Compound; System; Functional; Remark; Result
unmodified tungsten (110); ordered monolayer of the thiol C2H6S (R-SH → RS* + ½ H2, R = ethyl), 3.54 molecules/nm², 1 per cell; r2SCAN+rVV10 on rev-vdW-DF2 geometries; not checked against measurements; "reaction energy per molecule relative to the uncoated surface and gas-phase molecules (negative = favorable) -2.72 eV; substrate work function before coating 5.01 eV"
unmodified ruthenium (0001); ordered monolayer of the phosphonic acid C11H25O3P (R-PO(OH)2 → RPO3H* + ½ H2, R = undecyl), 4.54 molecules/nm², 2 per cell; optB88-vdW on rev-vdW-DF2 geometries; not checked against measurements; reaction energy per molecule relative to the uncoated surface and gas-phase molecules (negative = favorable) -3.38 eV
bare (0001)-oriented α-Al₂O₃ substrate; ordered monolayer of C6H6O (R-OH → RO* + H*, R = phenyl, H* on a surface anion), 5.11 molecules/nm², 2 per cell; r2SCAN+rVV10 on rev-vdW-DF2 geometries; not checked against measurements; reaction energy per molecule relative to the uncoated surface and gas-phase molecules (negative = favorable) -2.07 eV
bare Mo(110); ordered monolayer of the phosphonic acid C4H11O3P (R-PO(OH)2 → RPO3H* + ½ H2, R = butyl), 4.09 molecules per nm², 2 per cell; rev-vdW-DF2; not checked against measurements; "reaction energy per molecule relative to the uncoated surface and gas-phase molecules (negative = favorable) -2.98 eV; area-normalized reaction energy with respect to the uncoated substrate and the vapor (negative values favorable) -12.2 eV/nm²; substrate work function before coating 4.84 eV"
clean monoclinic HfO₂(001); ordered monolayer of the thiol C6H6S (R-SH → RS* + H*, R = phenyl, H* on a surface anion), 2.53 molecules/nm², 2 per cell; r2SCAN+rVV10 on rev-vdW-DF2 geometries; "not checked against measurements; includes a rearrangement of the surface"; reaction energy per molecule relative to the uncoated surface and gas-phase molecules (negative = favorable) -2.18 eV
clean monoclinic WO₃(001); ordered monolayer of the thiol C12H10S (R-SH → RS* + H*, R = biphenyl-4-yl, H* on a surface anion), 1.84 molecules/nm², 1 per cell; rev-vdW-DF2; "not checked against measurements; protons moved, so the layer isn't quite the equation's product"; "reaction energy per molecule relative to the uncoated surface and gas-phase molecules (negative = favorable) -1.29 eV; area-normalized reaction energy with respect to the uncoated substrate and the vapor (negative values favorable) -2.4 eV/nm²"
α-SiO₂(0001) (quartz) bearing 9.7 geminal Si-OH groups per nm²; ordered monolayer of the silanetriol C11H26O3Si (O-H* + R-Si(OH)3 → O-Si(OH)2R* + H2O, R = undecyl), 4.87 molecules/nm², 1 per cell; r2SCAN+rVV10 on rev-vdW-DF2 geometries; "not checked against measurements; the silanes aren't cross-linked; includes a rearrangement of the surface"; reaction energy per molecule relative to the uncoated surface and gas-phase molecules (negative = favorable) -1.37 eV
clean monoclinic ZrO₂(-111); ordered monolayer of the carboxylic acid C5H10O2 (R-COOH → RCOO* + H*, R = butyl, H* on a surface anion), 4.51 molecules/nm², 2 per cell; rev-vdW-DF2; not checked against measurements; "reaction energy per molecule relative to the uncoated surface and gas-phase molecules (negative = favorable) -2.08 eV; area-normalized reaction energy with respect to the uncoated substrate and the vapor (negative values favorable) -9.4 eV/nm²"
2×1 reconstruction of Ge(100) with one H at each end of every dimer; ordered monolayer of the alkyne C8H6 (Ge-H* + R-C≡CH → Ge-CH=CHR*, R = phenyl), 3.13 molecules/nm², 2 per cell; optB88-vdW on rev-vdW-DF2 geometries; not checked against measurements; reaction energy per molecule relative to the uncoated surface and gas-phase molecules (negative = favorable) -2.38 eV
unmodified copper (100); ordered monolayer of the carboxylic acid C12H24O2 (R-COOH → RCOO* + ½ H2, R = undecyl), 5.26 molecules/nm², 2 per cell; rev-vdW-DF2; not checked against measurements; "reaction energy per molecule relative to the uncoated surface and gas-phase molecules (negative = favorable) -1.78 eV; area-normalized reaction energy with respect to the uncoated substrate and the vapor (negative values favorable) -9.4 eV/nm²; substrate work function before coating 4.82 eV"
bare anatase TiO2(101); ordered monolayer of the thiol C6H6S (R-SH → RS* + H*, R = phenyl, H* on a surface anion), 5.17 molecules per nm², 2 per cell; r2SCAN+rVV10 on rev-vdW-DF2 geometries; not checked against measurements; reaction energy per molecule relative to the uncoated surface and gas-phase molecules (negative = favorable) -0.77 eV
unmodified gold (111); ordered monolayer of the carboxylic acid C13H26O2 (R-COOH → RCOO* + ½ H2, R = dodecyl), 3.92 molecules/nm², 2 per cell; r2SCAN+rVV10 on rev-vdW-DF2 geometries; "not checked against measurements; without the herringbone reconstruction"; "reaction energy per molecule relative to the uncoated surface and gas-phase molecules (negative = favorable) -0.77 eV; substrate work function before coating 5.30 eV"
unmodified cobalt (0001); ordered monolayer of the phosphonic acid C11H23O3P (R-PO(OH)2 → RPO3H* + ½ H2, R = undec-10-enyl), 3.17 molecules/nm², 1 per cell; optB88-vdW on rev-vdW-DF2 geometries; not checked against measurements; reaction energy per molecule relative to the uncoated surface and gas-phase molecules (negative = favorable) -2.94 eV
β-Si₃N₄(0001) surface with 6.0 OH/nm² and 6.0 NH/nm²; ordered monolayer of the silanetriol C10H7F17O3Si (O-H* + R-Si(OH)3 → O-Si(OH)2R* + H2O, R = 1H,1H,2H,2H-perfluorodecyl), 2 molecules/nm², 1 per cell; BEEF-vdW on rev-vdW-DF2 geometries; "not checked against measurements; the silanes aren't cross-linked"; reaction energy per molecule relative to the uncoated surface and gas-phase molecules (negative = favorable) -1.31 eV
clean (100) facet of TiN; ordered monolayer of the phosphonic acid C2H7O3P (R-PO(OH)2 → RPO3H* + ½ H2, R = ethyl), 3.2 molecules/nm², 2 per cell; optB88-vdW on rev-vdW-DF2 geometries; not checked against measurements; reaction energy per molecule relative to the uncoated surface and gas-phase molecules (negative = favorable) -3.49 eV
unmodified iridium (111); ordered monolayer of the thiol C12H26S (R-SH → RS* + ½ H2, R = dodecyl), 4.49 molecules/nm², 2 per cell; optB88-vdW on rev-vdW-DF2 geometries; "not checked against measurements; a thicker slab probably binds a little more strongly"; reaction energy per molecule relative to the uncoated surface and gas-phase molecules (negative = favorable) -3.02 eV